Within r2SCAN, ScGeBiTe4 (R3m, No. 160) is found to have a hole effective mass (harmonic mean over directions) of 0.208 m_0.

Within HSEsol, InGaO3 (R3c, No. 161) (remark: doubtful: it includes the strain energy of another functional's geometry) is found to have an In2O3–Ga2O3 mixing energy (R-3c endmembers as reference) of 23.75 meV/atom.

Experimentally, CdS (F-43m) has a = 5.83 Å (cF8) and a density of 4.82 g/cm³ (cubic). Within PBE, zinc-blende CdS (F-43m) is found to have a lattice parameter along the a axis of 5.916 Å, a theoretical density of 4.635 g/cm³, an average nearest-neighbour interatomic distance of 2.562 Å and a closest atom–atom distance of 2.562 Å.

Within PBEsol, a (111)-oriented slab of Mg2Ge (magnesium germanide) (about 11 Å thick, with Be for the outermost Mg) is found to have an average nearest-neighbour interatomic distance of 2.681 Å, a thickness t measured between outermost atomic centres of 7.715 Å and a substituent–host NN distance in the slab of 2.600 Å.

Within PBEsol, Fe2Co5 (C2/m, No. 12) is found to have a net magnetic moment μ of 1.9 Bohr magnetons per atom.

Within LDA, Ti2GeSi3 (100) (C2, No. 5) (8.4 Å film) is found to have a computed energy gap of 0.0 eV.

Al2CS (R3m, No. 160) was studied in PBEsol (remark: without LO-TO splitting), where its highest-frequency Γ mode without LO–TO splitting equals 593 cm⁻¹.

BaLa2ZrO6 (001) (P21/c, No. 14) (6.0 Å film) was studied in PBE (remark: doubtful: it includes the strain energy of another functional's geometry), where its γ_surf equals 0.8 J/m2.

Within RPBE, the (001) surface of BaS2 (Cmcm) (9.0 Å film) is found to have a conduction band minimum below the vacuum level of 2.8 eV.

A (110)-oriented slab of HfSnS4 (about 8 Å thick ({100} on the underlying cubic axes), with O for the outermost S) was studied in LDA, where its ionization potential equals 6.1 eV.

The (100) surface of YMnSi (P4/nmm) (9.7 Å film) was studied in r2SCAN (remark: doubtful: it includes the strain energy of another functional's geometry), where its γ_surf equals 1.7 J/m2.

The (110) surface of TiMoRe2 (Fm-3m) (8.8 Å film) was studied in PET-OMat-S (machine-learned potential), where its γ_surf equals 2.9 J/m2.

Within PBEsol, a (101)-oriented surface of LiMgN (lithium magnesium nitride) (P42/mmc, No. 131) (11.5 Å film) is found to have a conduction band minimum below the vacuum level of 2.0 eV.

A neutral W antisite on the Ti site (WTi) in TiWCu (P3m1, No. 156) (27-atom cell) was studied in PBE, where its density of states within about 0.4 eV of the Fermi energy equals 1.013 states/eV per atom.

Within PBEsol, a (110)-oriented surface of Co (cobalt) (Fm-3m, No. 225) (6.1 Å film) is found to have a density of states within about 0.2 eV of the Fermi energy of 1.207 states/eV per atom, a degree of spin polarisation around E_F of -74.23 % and a maximum local spin moment of 1.804 μB.

Within PET-OMAD-S (machine-learned potential), a (110)-oriented surface of AlTaO4 (aluminium tantalate) (I41md, No. 109) (4.6 Å film) is found to have a γ_surf of 1.2 J/m2.

Within revPBE+D3(BJ), KHgSb (P-6m2, No. 187) is found to have a density of states within about 0.4 eV of the Fermi energy of 0.086 states/eV per atom.

Within r2SCAN+D3(BJ), a neutral Se interstitial (Se_i) in gamma-gallium(II) selenide (R3m, No. 160) (28-atom cell, Se-rich) (remark: doubtful: it includes the strain energy of another functional's geometry) is found to have a defect formation enthalpy ΔH_f of 1.1 eV.

PdNiSi2 (100) (Pmn21, No. 31) (5.1 Å film) was studied in PBEsol, where its average nearest-neighbour interatomic distance equals 2.277 Å, its distance between the top and bottom atomic planes of the slab equals 3.399 Å and its closest atom–atom distance equals 2.221 Å.

A neutral Hf vacancy (VHf) (next to 2 C and 4 N) in Hf4CN3 (Cmmm, No. 65) (32-atom cell, from the pure elements) was studied in PBE, where its defect formation enthalpy ΔH_f equals 3.5 eV.

C replacing N (CN) (site 2 of 4) in Hf6ZrN7 (C2/m, No. 12) (14.3% C) was studied in PBEsol, where its density of states within about 0.4 eV of the Fermi energy equals 0.281 states/eV per atom.

Y2In2Ga3AlN8 (Pm, No. 6) was studied in PET-MAD-S 1.6+D3(BJ) (machine-learned potential), where its bulk elastic modulus equals 148 GPa.

Within SevenNet-0 (machine-learned potential), Al2NP (P3m1, No. 156) is found to have a min. optical phonon freq. at Γ (imag. as negative) of 153.4 cm⁻¹.

Within HSE06@PBE, Al2InGa3P6 (Cm, No. 8) is found to have a computed energy gap of 2.2 eV.

Within PBE, SnGe13Si2 (P3m1, No. 156) is found to have a lattice parameter along the a axis of 4.076 Å and a c-axis lattice parameter of 26.80 Å.

Within PBE, AuCuSnBi (11-20) (P3m1, No. 156) (8.9 Å film) is found to have a γ_surf of 0.5 J/m2.

Mo substituting for Fe in BaFeCoAs2 (I-4m2) (1 in 5) was studied in r2SCAN+rVV10 (remark: doubtful: the average over energy may be far from the value at the Fermi level itself, and can even change the other way), where its density of states within about 0.4 eV of the Fermi energy equals 0.595 states/eV per atom.

Within LDA, a neutral F interstitial in α-cristobalite SiO2 (P41212) (24-atom cell) is found to have a largest atomic shift in the host crystal of 0.542 Å.

Within optB88-vdW, a two-dimensional (2D) nanosheet of HfSn2Se6 (C2/m, No. 12) (1 layer) is found to have a cleavage energy of 0.4 J/m2.

The (11-20) surface of Ag2F (P-3m1) (5.8 Å film) was studied in PBE+D4, where its density of states within about 0.2 eV of the Fermi energy equals 0.164 states/eV per atom.

Within MACE-MPA-0 (machine-learned potential), a (100)-oriented surface of TiSi (titanium monosilicide) (Cmmm, No. 65) (5.4 Å film) is found to have a γ_surf of 1.7 J/m2.

Within LDA, Sn3Ge7 (Cm, No. 8) is found to have a heat of formation of 0.0 eV/atom.